Simulation summary

vacancy-compensated Mg-doped Pca2₁ ZrO₂, Mg on 3.12% of cation sites and vacancies on 1.56% of O sites, stress-free, Zr₃₁MgO₆₃ SQS supercell, one configuration | r2SCAN+rVV10 | cell volume normalised by the number of cation sites 33.89 Å³ | mean polar displacement of the anions from their fluorite sites 0.273 angstrom
Pca2₁ ZrO₂ with Ce on 12.5% of cation sites, the dopants filling neighbouring cation planes one after another along b, Pbcm-mediated uniform switching, O displaced through the metal planes, Zr₂₈Ce₄O₆₄ supercell, no external stress | r2SCAN+rVV10 | transition-state volume per cation 33.96 Å³ | calculated band gap (at the transition state) 2.26 eV
vacancy-compensated Sr-doped Pca2₁ HfO₂, Sr on 6.25% of cation sites and vacancies on 3.12% of O sites, stress-free, Hf₃₀Sr₂O₆₂ SQS supercell, one configuration | r2SCAN+rVV10 | cell volume normalised by the number of cation sites 33.62 Å³ | mean polar displacement of the anions from their fluorite sites 0.279 angstrom
B-doped wurtzite AlN with B on 4.17% of cation sites, (0001)-oriented film at 0% biaxial strain, single Al₄₆B₂N₄₈ special quasirandom structure | r2SCAN+rVV10 | cell volume normalised by the number of cation sites 20.32 Å³ | axial ratio 1.603 | ū (cell-averaged internal parameter) 0.3814 | σin-plane, mean (+ tensile, − compressive) 0.0 GPa
non-polar Pbcn phase of HfO₂ with 12.5% of the cations replaced by La and 3.12% of the O sites vacant for charge compensation, stress-free, Hf₂₈La₄O₆₂ SQS supercell, one configuration | r2SCAN+rVV10 | cell volume normalised by the number of cation sites 35.65 Å³
cubic rocksalt (B1) AlN doped with hafnium on 12.5% of the cation sites, charge-balanced by vacancies on 4.17% of the cation sites, stress-free, Al₄₀Hf₆N₄₈ SQS supercell, one configuration | r2SCAN+rVV10 | cell volume normalised by the number of cation sites 17.57 Å³
polar orthorhombic (Pca21) ZrO2 with Mg on 3.12% of the cation sites and compensating vacancies on 1.56% of the O sites, (001) film at +2% biaxial strain, one quasi-random Zr31MgO63 cell, lowest unconstrained path found for polarization reversal in 32 formula units | r2SCAN+rVV10 | transition-state volume per cation 34.98 Å³ | calculated band gap (at the transition state) 4.06 eV
Y-doped tetragonal (P42/nmc) ZrO₂ with Y on 12.5% of cation sites and compensating vacancies on 3.12% of O sites, lattice-matched to the polar phase's (111) plane under +2% biaxial strain, own minimum-energy orientation, cation disorder from a single Zr₂₈Y₄O₆₂ SQS | r2SCAN+rVV10 (remark: the tetragonal cell is distorted, and is tetragonal only on average) | cell volume normalised by the number of cation sites 34.78 Å³ | σin-plane, mean (+ tensile, − compressive) 5.7 GPa
vacancy-compensated Al-doped Pca2₁ HfO₂, Al on 6.25% of cation sites and vacancies on 1.56% of O sites, (111)-oriented film at +2% biaxial strain, single Hf₃₀Al₂O₆₃ special quasirandom structure | r2SCAN+rVV10 | cell volume normalised by the number of cation sites 33.43 Å³ | mean polar displacement of the anions from their fluorite sites 0.206 angstrom | σin-plane, mean (+ tensile, − compressive) 3.5 GPa
wurtzite GaN with Mg on 8.33% of the cation sites and O on 8.33% of the anion sites, stress-free, one quasi-random Ga44Mg4N44O4 cell, uniform polarization reversal through the layered hexagonal structure | r2SCAN+rVV10 | transition-state volume per cation 22.19 Å³ | transition-state c/a ratio 1.399 | calculated band gap (at the transition state) 1.92 eV
wurtzite-type GaN with zinc substituted on 8.33% and hafnium on 8.33% of the cation sites, stress-free, Ga₄₀Zn₄Hf₄N₄₈ SQS supercell, one configuration | r2SCAN+rVV10 | cell volume normalised by the number of cation sites 23.30 Å³ | axial ratio 1.612 | ū (cell-averaged internal parameter) 0.3798
polar orthorhombic (Pca21) Hf0.5Zr0.5O2 with Gd on 12.5% of the cation sites, Si on 6.25% of the cation sites and compensating vacancies on 3.12% of the O sites, stress-free, one quasi-random Hf13Zr13Gd4Si2O62 cell, uniform polarization reversal with oxygen crossing the cation planes, through Pbcm | r2SCAN+rVV10 (remark: a more distorted form of the stress-free polar phase is lower; 4f levels left out) | transition-state volume per cation 33.80 Å³ | calculated band gap (at the transition state) 3.95 eV
polar Pca2₁ orthorhombic HfO₂, 0% biaxial strain in the (111) plane of the film | r2SCAN+rVV10 | cell volume normalised by the number of cation sites 33.10 Å³ | mean polar displacement of the anions from their fluorite sites 0.286 angstrom | σin-plane, mean (+ tensile, − compressive) 0.0 GPa
ferroelectric Pca21-phase HfO₂ with uncompensated V_O (6.25% of O sites), polarization flipped uniformly in a stress-free Hf₃₂O₆₀ cell, polar layers and nonpolar spacers trading roles | r2SCAN+rVV10 | transition-state volume per cation 32.86 Å³ | calculated band gap (at the transition state) 0.94 eV
wurtzite-type ZnO with sodium substituted on 25% and gallium on 25% of the cation sites, fully relaxed, one Zn₂₄Na₁₂Ga₁₂O₄₈ SQS, lowest unconstrained polarization switching pathway found for 48 f.u. | r2SCAN+rVV10 | transition-state volume per cation 24.96 Å³ | transition-state c/a ratio 1.536 | calculated band gap (at the transition state) 0.85 eV
tetragonal (P42/nmc) HfO₂ co-doped with 6.25 at.% Al and 6.25 at.% P (cation basis), stress-free, Hf₂₈Al₂P₂O₆₄ SQS supercell, one configuration | r2SCAN+rVV10 (remark: the tetragonal cell is distorted, and is tetragonal only on average) | cell volume normalised by the number of cation sites 32.77 Å³
polar Pca2₁ orthorhombic Hf₀.₅Zr₀.₅O₂, (011)-oriented film at +1% biaxial strain, single Hf₁₆Zr₁₆O₆₄ special quasirandom structure | r2SCAN+rVV10 | cell volume normalised by the number of cation sites 33.90 Å³ | mean polar displacement of the anions from their fluorite sites 0.280 angstrom | σin-plane, mean (+ tensile, − compressive) 3.7 GPa
wz-AlN with In on 25% of all cation sites, ordered into alternate cation layers along c, Al₃₆In₁₂N₄₈ supercell, zero stress | r2SCAN+rVV10 | cell volume normalised by the number of cation sites 23.09 Å³ | axial ratio 1.620 | ū (cell-averaged internal parameter) 0.3775
polar orthorhombic (Pca21) ZrO2, clamped to the polar phase's (001) plane at +2% biaxial strain, in its own lowest orientation | r2SCAN+rVV10 | cell volume normalised by the number of cation sites 34.69 Å³ | σin-plane, mean (+ tensile, − compressive) 6.3 GPa
vacancy-compensated Ca-doped Pca2₁ ZrO₂, Ca on 3.12% of cation sites and vacancies on 1.56% of O sites, film orientation (001), +1% biaxial strain, single quasi-random Zr₃₁CaO₆₃ supercell, lowest unconstrained path located for switching 32 formula units | r2SCAN+rVV10 | transition-state volume per cation 34.85 Å³ | calculated band gap (at the transition state) 3.94 eV
tetragonal ZrO₂:Sn (P42/nmc, Sn at 18.8% of cations), stress-free, Zr₂₆Sn₆O₆₄ SQS supercell, one configuration | r2SCAN+rVV10 | cell volume normalised by the number of cation sites 34.01 Å³
Y-doped wurtzite Al₀.₇₅Sc₀.₂₅N with Y on 8.33% of cation sites, (0001)-oriented film at -2% biaxial strain, single Al₃₂Sc₁₂Y₄N₄₈ special quasirandom structure | r2SCAN+rVV10 | cell volume normalised by the number of cation sites 23.06 Å³ | axial ratio 1.598 | ū (cell-averaged internal parameter) 0.3854 | σin-plane, mean (+ tensile, − compressive) -6.4 GPa
GaN in the flat-layer P6_3/mmc-type hexagonal structure (planarity imposed), 33.3% of cation sites occupied by La, stress-free, Ga₃₂La₁₆N₄₈ SQS supercell, one configuration | r2SCAN+rVV10 | cell volume normalised by the number of cation sites 29.65 Å³ | axial ratio 1.493
wurtzite AlN with Y on 8.33% of the cation sites, (0001) film at -2% biaxial strain, one quasi-random Al44Y4N48 cell | r2SCAN+rVV10 | cell volume normalised by the number of cation sites 21.22 Å³ | axial ratio 1.640 | ū (cell-averaged internal parameter) 0.3780 | σin-plane, mean (+ tensile, − compressive) -8.9 GPa
GaN in the NaCl (B1) structure containing 50% erbium on the metal sites, stress-free, Ga₂₄Er₂₄N₄₈ SQS supercell, one configuration | r2SCAN+rVV10 | cell volume normalised by the number of cation sites 24.78 Å³
wurtzite Al0.75Sc0.25N with Ga on 8.33% of the cation sites, (0001) film at +2% biaxial strain, one quasi-random Al32Sc12Ga4N48 cell | r2SCAN+rVV10 | cell volume normalised by the number of cation sites 23.03 Å³ | axial ratio 1.496 | ū (cell-averaged internal parameter) 0.3995 | σin-plane, mean (+ tensile, − compressive) 6.4 GPa
wurtzite-type AlN with calcium substituted on 8.33% and hafnium on 8.33% of the cation sites, (0001)-oriented film at +3% biaxial strain, single Al₄₀Ca₄Hf₄N₄₈ special quasirandom structure | r2SCAN+rVV10 | cell volume normalised by the number of cation sites 23.14 Å³ | axial ratio 1.488 | ū (cell-averaged internal parameter) 0.3984 | σin-plane, mean (+ tensile, − compressive) 9.9 GPa
Mg/V co-doped rocksalt AlN with 33.3% Mg and 16.7% V on the cation sites, stress-free, Al₂₄Mg₁₆V₈N₄₈ SQS supercell, one configuration | r2SCAN+rVV10 | cell volume normalised by the number of cation sites 17.86 Å³
layered hexagonal (held flat) Al0.75Sc0.25N with Ca on 2.08% of the cation sites and Zr on 2.08% of the cation sites, stress-free, one quasi-random Al34Sc12ZrCaN48 cell | r2SCAN+rVV10 | cell volume normalised by the number of cation sites 21.68 Å³ | axial ratio 1.255
polar orthorhombic (Pca21) Hf0.5Zr0.5O2 with Co on 6.25% of the cation sites and compensating vacancies on 3.12% of the O sites, stress-free, one quasi-random Hf15Zr15Co2O62 cell, lowest unconstrained path found for polarization reversal in 32 formula units | r2SCAN+rVV10 | transition-state volume per cation 33.29 Å³ | calculated band gap (at the transition state) 1.76 eV
Er-doped wurtzite AlN with Er on 41.7% of cation sites, 0 GPa, one Al₂₈Er₂₀N₄₈ quasirandom supercell, spatially uniform +P to −P switching through P6_3/mmc | r2SCAN+rVV10 (remark: 4f levels left out) | transition-state volume per cation 25.29 Å³ | transition-state c/a ratio 1.280 | calculated band gap (at the transition state) 1.70 eV
vacancy-compensated Ga-doped Pca2₁ Hf₀.₅Zr₀.₅O₂, Ga on 12.5% of cation sites and vacancies on 3.12% of O sites, (111)-oriented film at 0% biaxial strain, single Hf₁₄Zr₁₄Ga₄O₆₂ special quasirandom structure | r2SCAN+rVV10 | cell volume normalised by the number of cation sites 33.34 Å³ | mean polar displacement of the anions from their fluorite sites 0.196 angstrom | σin-plane, mean (+ tensile, − compressive) 0.2 GPa